Within optB86b-vdW, an AbbA–CbbC-stacked antiparallel homobilayer of GaSe-type GaTe (sites labeled bottom to top, uppercase for anions and lowercase for cations) (remark: not checked against measurements; sensitive to the choice of valence shells) is found to have an energy relative to AbbA BaaB stacking of -5.08 meV per unit cell and an interlayer spacing between the facing atomic planes of 3.371 Å.